Simulation summary

trigonal CaCoOsO$_6$ (P312)
functional: HSE06
theoretical smallest valence-to-conduction band separation at the same k-point: 1.50 eV

tetragonal K$_3$SiF$_7$ (P4/mbm)
functional: GW (G0W0 from r2SCAN)
theoretical smallest valence-to-conduction band separation at the same k-point: 11.06 eV
Z factor at the valence band edge: 0.81
Z$_{CBM}$: 0.91

trigonal Ca$_2$EuBi$_2$ (P-3m1)
functional: HSE06
theoretical smallest valence-to-conduction band separation at the same k-point: 1.30 eV

triclinic C$_{12}$H$_9$BrN$_2$ (P-1)
functional: HSE06
theoretical smallest valence-to-conduction band separation at the same k-point: 2.97 eV
theoretical band gap including spin-orbit coupling: 2.90 eV

monoclinic niobium oxydichloride (NbOCl$_2$) (C2)
functional: HSE06
theoretical smallest valence-to-conduction band separation at the same k-point: 1.93 eV
theoretical band gap including spin-orbit coupling: 1.85 eV

monoclinic C$_4$H$_{10}$Cl$_2$NOP (P2$_1$/c)
functional: HSE06
theoretical smallest valence-to-conduction band separation at the same k-point: 5.94 eV
theoretical band gap including spin-orbit coupling: 5.93 eV

orthorhombic Ba$_5$Sn$_2$As$_6$ (Pbam)
functional: HSE06
theoretical smallest valence-to-conduction band separation at the same k-point: 0.53 eV
theoretical band gap including spin-orbit coupling: 0.47 eV
theoretical E$_g$^dir (with SOC): 0.47 eV

orthorhombic CaBiO(CO$_3$)F (Pcca)
functional: HSE06
theoretical smallest valence-to-conduction band separation at the same k-point: 4.04 eV
theoretical band gap including spin-orbit coupling: 3.61 eV
theoretical E$_g$^dir (with SOC): 3.61 eV

trigonal NaPuSnBr$_6$ (P-31c)
functional: HSE06
theoretical smallest valence-to-conduction band separation at the same k-point: 2.90 eV

tetragonal PrGdCu$_2$O$_2$S$_2$ (P4mm)
functional: HSE06
remark: 4f levels left out
theoretical smallest valence-to-conduction band separation at the same k-point: 2.79 eV

rhombohedral Na2CeCo3F12 (R-3m)
functional: HSE06
theoretical smallest valence-to-conduction band separation at the same k-point: 2.56 eV

cubic Rb$_2$KIrF$_6$ (Fm-3m)
functional: HSE06
theoretical smallest valence-to-conduction band separation at the same k-point: 4.79 eV
theoretical band gap including spin-orbit coupling: 4.28 eV
theoretical E$_g$^dir (with SOC): 4.37 eV

hexagonal SrAl$_2$P$_2$ (P6$_3$/mmc)
functional: r²SCAN
theoretical smallest valence-to-conduction band separation at the same k-point: 1.75 eV

α-SrCr$_2$O$_4$
functional: HSE06
theoretical smallest valence-to-conduction band separation at the same k-point: 4.73 eV

SrSnS2 (Cm)
functional: HSE06
theoretical smallest valence-to-conduction band separation at the same k-point: 0.84 eV
theoretical band gap including spin-orbit coupling: 0.84 eV
theoretical E$_g$^dir (with SOC): 0.84 eV

KPSe2S (Immm)
functional: HSE06
theoretical smallest valence-to-conduction band separation at the same k-point: 1.93 eV
theoretical band gap including spin-orbit coupling: 1.90 eV